According to r2SCAN, BaIrF6(11-20) surface (space group R-3, rhombohedral) has an adsorption energy of H by r2SCAN of -0.697 eV.

At the r2SCAN level, Pd5Se4(1 0 -2) surface (space group P21/c, monoclinic) shows an adsorption energy of H by r2SCAN of -0.02 eV, an adsorption energy of S by r2SCAN of -0.25 eV and an adsorption energy of H less that of S by r2SCAN of 0.23 eV.

According to r2SCAN, Ba2Ru3O10(0 0 1) surface (space group C2/m, monoclinic) has an adsorption energy of H by r2SCAN of -1.684 eV.

At the r2SCAN level, CeMn4Al8(1 0 0) surface (space group I4/mmm, tetragonal) shows an adsorption energy of H by r2SCAN of -0.43 eV, an adsorption energy of S by r2SCAN of -2.56 eV and an adsorption energy of H less that of S by r2SCAN of 2.13 eV.

According to r2SCAN, Pd5Hg3(2 2 1) surface (space group Cmmm, orthorhombic) has an adsorption energy of H by r2SCAN of -0.64 eV, an adsorption energy of S by r2SCAN of -1.297 eV and an adsorption energy of H less that of S by r2SCAN of 0.66 eV.

At the r2SCAN level, Zr3GaC2(0001) surface (space group P63/mmc, hexagonal) shows an adsorption energy of H by r2SCAN of -1.46 eV.

At the r2SCAN level, CsCl-type MnNi(1 1 0) surface shows an adsorption energy of H by r2SCAN of -0.72 eV, an adsorption energy of N by r2SCAN of -0.49 eV and an adsorption energy of H less that of N by r2SCAN of -0.23 eV.

At the r2SCAN level, Nb3AlC(0 1 0) surface (space group Cmcm, orthorhombic) (slab: large) shows an adsorption energy of H by r2SCAN of -1.13 eV.